When Cl at the Ir Σ11 (113) symmetric tilt GB with [1-10] tilt axis (fcc) (Ir substitutional site, 1.6 Å off the boundary plane, 1 solute/0.86 nm²) is calculated with r2SCAN meta-GGA (remark: this method missed its lab check), the impurity segregation energy with respect to the substitutional position in bulk Ir (negative = attractive) is -0.52 eV.